Calculations on Ca₂Ni₃Ge₂ (C2/m, #12) with r2SCAN yield an interband contribution to ε2 at 0.5 eV of 65, an interband contribution to ε2 at 0.75 eV of 38, an interband contribution to ε2 at 1 eV of 25, an interband contribution to ε2 at 1.25 eV of 20, an interband contribution to ε2 at 1.5 eV of 18 and an interband contribution to ε2 at 2 eV of 13. Calculations on Ti₂NiP₂ (P6₃/mmc, #194) with r2SCAN yield an interband contribution to ε2 at 3 eV of 14 and an interband contribution to ε2 at 5 eV of 10. With r2SCAN, we obtain for Cu₃AsSe₂S₂ (C2, #5) an interband contribution to ε2 at 0.5 eV of 24, an interband contribution to ε2 at 0.75 eV of 21, an interband contribution to ε2 at 1 eV of 12, an interband contribution to ε2 at 1.25 eV of 7.9, an interband contribution to ε2 at 1.5 eV of 5.8 and an interband contribution to ε2 at 2 eV of 6.8. With r2SCAN, we obtain for ZrIr (Cmcm) an interband contribution to ε2 at 3 eV of 16 and an interband contribution to ε2 at 5 eV of 15. With r2SCAN, we obtain for CaPdPtGe₂ (P4/nmm, #129) an interband contribution to ε2 at 3 eV of 5.7 and an interband contribution to ε2 at 5 eV of 6.1. With r2SCAN, we obtain for Sc₃NS₂ (P-3m1, #164) an interband contribution to ε2 at 3 eV of 2.0 and an interband contribution to ε2 at 5 eV of 6.9. With r2SCAN, we obtain for SrIr₃Cu₂ (P6/mmm, #191) an interband contribution to ε2 at 3 eV of 13 and an interband contribution to ε2 at 5 eV of 5.5. With r2SCAN, we obtain for ZrV5Mo6 (Immm) an interband contribution to ε2 at 0.5 eV of 104, an interband contribution to ε2 at 0.75 eV of 55, an interband contribution to ε2 at 1 eV of 33, an interband contribution to ε2 at 1.25 eV of 28, an interband contribution to ε2 at 1.5 eV of 28 and an interband contribution to ε2 at 2 eV of 28. With r2SCAN, we obtain for CaMgRh₂Ge₂ (P4mm, #99) an interband contribution to ε2 at 3 eV of 11 and an interband contribution to ε2 at 5 eV of 6.7. With r2SCAN, we obtain for SrCaZn2Ge2 (P-3m1) an interband contribution to ε2 at 3 eV of 9.2 and an interband contribution to ε2 at 5 eV of 6.7. With r2SCAN, we obtain for NiPd₂Pt₂ (I4/mmm, #139) an interband contribution to ε2 at 3 eV of 11 and an interband contribution to ε2 at 5 eV of 4.7. Calculations on LaMgN₃ (P-1, #2) with r2SCAN yield an interband contribution to ε2 at 3 eV of 5.8 and an interband contribution to ε2 at 5 eV of 4.7.